NaAg<sub>2</sub>SbTe<sub>4</sub> (space group P4/mmm) / r²SCAN+rVV10 / ρ 6.75 g/cm³ / cohesive energy per atom 2.72 eV per atom / N(E<sub>F</sub>) 0.518 per eV per atom
B1 lanthanum phosphide / r2SCAN / ρ 5.04 g/cm³ / cohesive energy per atom 5.48 eV per atom; vs measured: density = 5.18 g/cm³ (cubic, theoretical density), cohesive energy = 1050 kJ/mol (heats of formation)
LiBiTe2 (space group I41/amd) / rev-vdW-DF2 / ρ 6.57 g/cm³ / energy above the lowest-energy combination of other phases 42 meV/atom
Tc<sub>3</sub>Al (space group P4/mmm) / r2SCAN / V/N 14.1 Å^3/atom
LiLa2TaO6 (space group R-3) / HSE06, of the electrons alone, at long wavelengths / optical birefringence 0.075 / refractive index (RI) 2.061
GaAl<sub>7</sub> (space group Fm-3m) / r2SCAN / net magnetic moment μ 0.00 μ_B/atom
CsScO2 (space group I-42d) / PBEsol / heat of formation -2.75 eV per atom
rhombohedral Cs₂PdI₃Cl₃ (space group R3m) / r²SCAN+rVV10 / calculated band-gap energy 0.46 eV
Hg<sub>2</sub>GeSe<sub>4</sub> (space group I-4) / r²SCAN+rVV10, averaged at 300 K / average effective mass of holes 0.67 m0
Hf<sub>2</sub>SnN MAX phase (space group P6<sub>3</sub>/mmc) / PBEsol / ρ 12.48 g/cm³ / N(E<sub>F</sub>) 0.37 per eV per atom
LiGa2AsSe2 (space group I-4m2) / HSE06 / net magnetic moment μ 0.00 μ_B/atom
Tl2FeGaS4 (space group C2) / r²SCAN+rVV10 / maximum local magnetic moment 3.63 Bohr magnetons / spontaneous magnetization 0.00 T / energy gain of the FM state over the most stable alternative spin configuration -38 meV per magnetic atom
Li3CuBr3Cl (space group P3m1) / r2SCAN / ρ 3.22 g/cm³ / energy above the lowest-energy combination of other phases 20 meV/atom / cohesive energy per atom 3.20 eV per atom
nickel diarsenide (NiAs<sub>2</sub>) (space group Fm-3m), wavelength: 633, thickness: 10 / PBEsol, for the best-conducting or the mean polarisation / lowest plasmon excitation energy (polarization-averaged or polarized along the best-conducting direction) 19.86 eV
BiInTe3 (space group R-3m) / HSE06 / calculated band-gap energy 0.45 eV
ThCr<sub>2</sub>B<sub>6</sub> (space group Immm) / r2SCAN / compression modulus 254 GPa
Na<sub>3</sub>SeF (space group Pm-3m) / HSE06 / calculated band-gap energy 3.25 eV
Na3Tl2Te (space group P-3m1) / PBE / ρ 5.52 g/cm³ / energy above the lowest-energy combination of other phases 186 meV/atom / cohesive energy per atom 1.94 eV per atom / N(E<sub>F</sub>) 0.58 per eV per atom
LaSiH (space group Cmcm) / linear response in r²SCAN / electron-phonon coupling constant λ (r2SCAN) 0.24
PbGeF<sub>4</sub> (space group P4/nmm) / r²SCAN+rVV10 / ρ 6.85 g/cm³ / cohesive energy per atom 4.19 eV per atom
KP<sub>7</sub> (space group P2<sub>1</sub>/m) / HSE06 / calculated band-gap energy 2.16 eV
Mo3P (space group I-42m) / r2SCAN / net magnetic moment μ 0.00 μ_B/atom
ThIr<sub>2</sub>Be<sub>2</sub> (space group I4/mmm) / r2SCAN / electrical resistivity at 300 K 16.8 μΩ-cm
TiWTc<sub>2</sub> (space group Fm-3m) / r2SCAN / minimum over directions of the r2SCAN phonon-limited resistivity ρ at 300 K 7.73 μΩ-cm / resistivity ratio of the least conductive to the most conductive direction at the r2SCAN level 1 / phonon-limited resistivity at 77 K from the Ziman formula (r2SCAN) 0.82 μΩ-cm / r2SCAN phonon-limited TCR at 300 K 0.39 % per K / Drude scattering time τ at 300 K 34.2 fs / Drude plasma frequency calculated with r2SCAN 4.30 eV
CaMg (space group Pm-3m) / LDA / ρ 1.86 g/cm³ / N(E<sub>F</sub>) 0.86 per eV per atom
LiRaBr3 (space group Pm-3m) / r²SCAN+rVV10 / wavenumber of the lowest optical phonon at the Γ point 39 cm^-1 / ω<sub>max</sub>(Γ) with LO–TO splitting 314 cm^-1 / average frequency ω<sub>avg</sub> of the polar lattice vibrations 41 cm^-1
FeCo<sub>2</sub>P<sub>6</sub> (space group Pnnm) / r2SCAN (remark: without LO-TO splitting) / maximum zone-center phonon frequency (no LO-TO splitting) 505 cm^-1
CuGeBO4 (space group I-4) / r2SCAN / net magnetic moment μ 0.00 μ_B/atom
Li<sub>5</sub>Sc<sub>2</sub>TaO<sub>8</sub> (space group C2) / GW (G₀W₀@r²SCAN) / calculated band-gap energy 6.08 eV
sodium stannite (Na<sub>2</sub>SnO<sub>2</sub>) (space group P2<sub>1</sub>2<sub>1</sub>2<sub>1</sub>) / an independent-particle absorption spectrum (r²SCAN+rVV10, shifted to HSE06's gap) / birefringence Δn at 589 nm 0.197 / index of refraction at 589 nm 2.15 / calculated offset of the absorption edge above E<sub>g</sub> 0.05 eV
CaHgSn (space group P6<sub>3</sub>mc) / r2SCAN / V/N 26.3 Å^3/atom
Mg2Mn3Se3S2 (space group I4/mmm) / r2SCAN (remark: or more) / maximum eigenvalue of the hole effective-mass tensor 50 m0